Hydrogen incorporated on the selenium sublattice (H_Se) in ordered Mg0.25Zn0.75Se (P-43m) (atomically ordered alloy) was studied in r2SCAN with HSE06 band edges (remark: this method missed its lab check), where its highest stable charge state equals 1 e and its lowest stable charge state q equals -1 e. Within HSE06, gold incorporated on the aluminum sublattice (Au_Al) in ordered Ga0.25Al0.75P (P-43m) (atomically ordered alloy) is found to have a highest stable charge state of 1 e and a lowest stable charge state q of -2 e. Within r2SCAN+rVV10 with HSE06 band edges, silver incorporated on the lead sublattice (Ag_Pb) in rock-salt PbS (remark: this method missed its lab check) is found to have a highest stable charge state of 0.00 e and a lowest stable charge state q of -1 e. Iodine incorporated on the arsenic sublattice (I_As) in ordered Ga0.875Al0.125As (F-43m) (ordered alloy, 16e site, first shell of 1 Al and 3 Ga atoms, mean neighbour distance 2.45 Å) was studied in DD-RSH-CAM (remark: a further charge may be stable), where its highest stable charge state equals 2 e and its lowest stable charge state q equals 0.00 e. Within DD-RSH-CAM, interstitial Al in As2Se3 (C2/m) (remark: a charge may not be stable; a lower state may be missing; this method missed its lab check) is found to have a highest stable charge state of 3 e. Cadmium incorporated on the gallium sublattice (Cd_Ga) in zinc-blende GaSb was studied in DD-RSH-CAM (remark: this method missed its lab check), where its highest stable charge state equals 0.00 e and its lowest stable charge state q equals -1 e. Within HSE06, the tungsten interstitial (W_i) in BiSbTe3 (P2/m) (atomically ordered alloy) (remark: a lower state may be missing; a further charge may be stable; this method missed its lab check) is found to have a highest stable charge state of 3 e and a lowest stable charge state q of 0.00 e. The iron interstitial (Fe_i) in tetragonal MgF2 was studied in HSE06 (remark: a lower state may be missing; this method missed its lab check), where its highest stable charge state equals 3 e. Within DD-RSH-CAM, silver incorporated on the aluminum sublattice (Ag_Al) in ordered In0.75Al0.25As (P-43m) (atomically ordered alloy) is found to have a highest stable charge state of 0.00 e and a lowest stable charge state q of -2 e. Within HSE06, the molybdenum interstitial (Mo_i) in ordered Mg0.125Zn0.875Se (F-43m) (atomically ordered alloy) (remark: a lower state may be missing; a further charge may be stable; this method missed its lab check) is found to have a highest stable charge state of 3 e and a lowest stable charge state q of 0.00 e. Zinc incorporated on the aluminum sublattice (Zn_Al) in ordered AlSb0.5As0.5 (P-4m2) (atomically ordered alloy) was studied in r2SCAN+rVV10 with HSE06 band edges (remark: this method missed its lab check), where its highest stable charge state equals 0.00 e and its lowest stable charge state q equals -1 e.